Calculated properties

Within DFT-LDA, a neutral V_Na center in tetragonal sodium tantalate (30-atom cell, μi = μi(pure element)) is found to have an E_f of 4.56 eV.

A neutral Zn interstitial in Hf3ZnN (Cmcm) (30-atom cell, from the pure elements) was studied in GGA-PBE, where its E_f equals 2.96 eV.